Computed values

the gas-phase reaction AuMe(NMe3) → AuMe + NMe3; a collision-limit estimate on ωB97M-V//PBE0-D3(BJ) (remark: not checked against measurements); log10 of an upper bound on the high-pressure rate constant in s⁻¹ (200 °C): 3.0; log10 of an upper bound on the high-pressure rate constant in s⁻¹ (300 °C): 5.5; log10 of an upper bound on the high-pressure rate constant in s⁻¹ (400 °C): 7.3
the gas-phase reaction [CdF2]2 → 2 CdF2; a collision-limit estimate on r2SCAN-D4//PBE0-D3(BJ) (remark: not checked against measurements); log10 of an upper bound on the high-pressure rate constant in s⁻¹ (200 °C): 1.3; log10 of an upper bound on the high-pressure rate constant in s⁻¹ (300 °C): 3.9; log10 of an upper bound on the high-pressure rate constant in s⁻¹ (400 °C): 5.8
gas-phase reaction [Y(NEt2)3]2 → 2 Y(NEt2)3; a collision-limit estimate on ωB97M-V//PBE0-D3(BJ) (remark: not checked against measurements); log10 of an upper bound on the high-pressure rate constant in s⁻¹ (200 °C): -4.0; log10 of an upper bound on the high-pressure rate constant in s⁻¹ (300 °C): 0.2; log10 of an upper bound on the high-pressure rate constant in s⁻¹ (400 °C): 3.2
the gas-phase reaction Ag(Me-amd) → Ag + Me-amd, Me-amd: N,N'-dimethylacetamidinato; a collision-limit estimate on PBE0-D3(BJ) (remark: not checked against measurements); log10 of an upper bound on the high-pressure rate constant in s⁻¹ (200 °C): -2.6; log10 of an upper bound on the high-pressure rate constant in s⁻¹ (300 °C): 0.7; log10 of an upper bound on the high-pressure rate constant in s⁻¹ (400 °C): 3.0
gas-phase reaction MoO(OEt)4 → MoO(OEt)3 + OEt; a collision-limit estimate on PBE0-D3(BJ) (remark: not checked against measurements); log10 of an upper bound on the high-pressure rate constant in s⁻¹ (200 °C): -7.0; log10 of an upper bound on the high-pressure rate constant in s⁻¹ (300 °C): -2.0; log10 of an upper bound on the high-pressure rate constant in s⁻¹ (400 °C): 1.4
the gas-phase reaction Zr(MeCp)(NEtMe)3 → Zr(MeCp)(NEtMe)2 + NEtMe; a collision-limit estimate on ωB97M-V//PBE0-D3(BJ) (remark: not checked against measurements); log10 of an upper bound on the high-pressure rate constant in s⁻¹ (200 °C): -17.3; log10 of an upper bound on the high-pressure rate constant in s⁻¹ (300 °C): -10.7; log10 of an upper bound on the high-pressure rate constant in s⁻¹ (400 °C): -6.1
gas-phase reaction AsMe2(SiH3) → AsMe2 + SiH3; a collision-limit estimate on r2SCAN-D4//PBE0-D3(BJ) (remark: not checked against measurements); log10 of an upper bound on the high-pressure rate constant in s⁻¹ (200 °C): -9.1; log10 of an upper bound on the high-pressure rate constant in s⁻¹ (300 °C): -4.4; log10 of an upper bound on the high-pressure rate constant in s⁻¹ (400 °C): -1.1
the gas-phase reaction [InMe2(SMe)]2 → 2 InMe2(SMe); a collision-limit estimate on ωB97M(2)//PBE0-D3(BJ) (remark: not checked against measurements); log10 of an upper bound on the high-pressure rate constant in s⁻¹ (200 °C): 2.6; log10 of an upper bound on the high-pressure rate constant in s⁻¹ (300 °C): 5.6; log10 of an upper bound on the high-pressure rate constant in s⁻¹ (400 °C): 7.6